Computed values

TiSi (Pnma), Be migration by the interstitial mechanism, axes b < c < a by PBEsol on r2SCAN geometries (remark: not checked against measurements) -> diffusion barrier along [010] 2.22 eV, 3D migration barrier 2.65 eV, formation energy of the highest transition state for Be migration, referenced to bulk Be 4.13 eV
In-Ga-Zn oxide (amorphous, 2:1:2 metal atomic ratio), In atom (bonded to 6 O; 3.06 Å from the defect) at interstitial H (charge -1; as a hydroxyl; nearest metals Zn at 2.5 Å, In at 2.8 Å, In at 3.0 Å, In at 3.1 Å and Zn at 3.2 Å) by HSE06 on r2SCAN geometries (remark: such values missed their lab check, which had only other elements; a learned potential made the glass; metals trap two of the electrons, and in HSE06 such forms are almost never as stable as charge +1) -> ¹¹⁵In NQCC (C_Q) 205 MHz
BeO (P63mc), (0001) surface, wurtzite structure, 21.9 Å slab, relaxed in the 1×1 cell, cut between atomic planes 1.65 Å apart, with Be outermost on one side and O on the other, on the side cut with O outermost, for the outermost O atom by r²SCAN (remark: may depend on the slab's thickness) -> z − z_bulk (z along the outward surface normal) -0.09 Å, magnitude of the lateral shift from the unrelaxed bulk position 0.00 Å, QTAIM atomic charge -1.44 e, d_min(O-Be) 1.588 Å, local magnetic moment 0.29 μB
WSi2 (tungsten silicide) (I4/mmm), interstitial carbon atom (C_i), lowest-energy site, C coordinated by 3 Si and 2 W, C from CH4 with H2 as by-product by r²SCAN (remark: not checked against measurements) -> heat of solution without zero-point correction 6.10 eV, E_sol (with ZPE) 5.56 eV
aqueous-phase Si–O bond scission in the SiO2 cluster model Si(OH)F2-OSi(OH)3 by HF in the presence of HCl, 1 M pre-complexed etchant, +3 explicit H2O, associative route by ωB97M-V/SMD//B3LYP-D4 (remark: this method missed its lab check; the change with temperature is unreliable) -> ΔG‡(80 °C, largest rise from reactants or any earlier minimum) 47.8 kJ mol⁻¹, base-10 logarithm of the per-bond Eyring rate in s⁻¹ at 80 °C and a pre-associated etchant concentration of 1 mol L⁻¹ 5.8
In-Ga-O in the amorphous phase (In:Ga at. ratio 2:1), O atom (bonded to 3 In and 1 Ga at 1.98 to 2.27 Å), quenched structure 8, no defects by LAK on r2SCAN geometries (remark: such values missed their lab check; a learned potential made the glass) -> ¹⁷O C_Q 2.80 MHz
β-Si3N4, carbon–vacancy defect pair (C_N–V_N), at N sites with 3 Si neighbors (average 1.73 Å) and 3 Si neighbors (average 1.74 Å), spin moment 1 μB in the -1 charge state and 0 μB in the -2 charge state, with the -2 charge state in a metastable structure by HSE (remark: the pair isn't bound at some charges) -> total mass-weighted distortion ΔQ (-1/-2) 2.36 amu^½ Å, largest atom displacement on changing charge state, -1/-2 0.31 Å
an α-In2Se3-type monolayer of AlInS2Se (S-Al-Se-In-S from the bottom), the polar form is the one with its fourfold metal below, uniform polarization reversal at fixed lattice, starting with the fourfold metal below and sixfold above, s is the path length over all atoms by r2SCAN+rVV10 (remark: not checked against measurements) -> electrostatic potential step ΔV at path length s = 0.36 Å (upper minus lower vacuum) -1.87 V, electrostatic potential step ΔV at path length s = 0.72 Å (upper minus lower vacuum) -1.75 V, electrostatic potential step ΔV at path length s = 1.09 Å (upper minus lower vacuum) -1.57 V, electrostatic potential step ΔV at path length s = 1.45 Å (upper minus lower vacuum) -1.31 V, electrostatic potential step ΔV at path length s = 1.81 Å (upper minus lower vacuum) -0.95 V, electrostatic potential step ΔV at path length s = 2.19 Å (upper minus lower vacuum) -0.46 V
MgO (Fm-3m), Zr on Mg's site, charge 0, spin 1, about D4h symmetry, nucleus: O with 5 Mg at 2.02 to 2.14 Å and 1 Zr at 2.21 Å, 2.21 Å from the atom with the most spin, mean of 4 alike by DD-PBE0 on HSE06 geometries -> isotropic ¹⁷O HFCC 0.23 MHz, ¹⁷O anisotropic hfi parameter (A∥ − a)/2 -3.37 MHz, ¹⁷O quadrupolar coupling constant CQ -1.08 MHz, Voronoi spin population of the atom 0.065 electrons
zinc blende CdTe (F-43m), vacancy–hydrogen defect pair (V_Cd–H_i), charge state +1 by r²SCAN (remark: such values missed their lab check, which had only other elements) -> initial-state Te 3d core-level binding-energy shift relative to the perfect crystal (single atom 5.1 Å from the defect center, lower value of the 2 inequivalent sites at that distance) 0.18 eV, tellurium 3d initial-state chemical shift in binding energy, referenced to the perfect lattice and averaged over the 2 atoms in the higher-valued of 2 distinct sets lying 5.1 Å from the centre of the defect 0.38 eV, initial-state Cd 3d core-level binding-energy shift relative to the perfect crystal (single atom 5.1 Å from the defect center, lower value of the 2 inequivalent sites at that distance) 0.00 eV, initial-state ΔEB(Cd 3d) w.r.t. perfect crystal (one atom at r = 5.1 Å from defect center, higher-valued of 2 site types at this r) 0.60 eV, cadmium 3d initial-state chemical shift in binding energy, referenced to the perfect lattice and averaged over the 2 atoms in the lower-valued of 2 distinct sets lying 5.2 Å from the centre of the defect 0.19 eV, initial-state ΔEB(Cd 3d) w.r.t. perfect crystal (one atom at r = 5.2 Å from defect center, higher-valued of 2 site types at this r) 0.60 eV
In-Zn-O in the amorphous phase (In:Zn at. ratio 1:1), Zn atom (bonded to 4 O at 1.97 to 2.08 Å), quenched structure 6, no defects by r2SCAN with semicore states (remark: such values missed their lab check; a learned potential made the glass) -> ⁶⁷Zn quadrupolar coupling constant C_Q 33.0 MHz
formation of AlH2* and N(CH3)3* from AlH2(N(CH3)3)* on the (111)-oriented Pt surface by harmonic transition-state theory on rev-vdW-DF2 (remark: this method missed its lab check on barriers; a pose with a barely broken bond is lower; the path may rise further; only an estimate, as no saddle converged; further bonds break past the saddle) -> log10 kf(200 °C) in s⁻¹ 9.4, log10 kf(300 °C) in s⁻¹ 9.9, log10 kf(400 °C) in s⁻¹ 10.3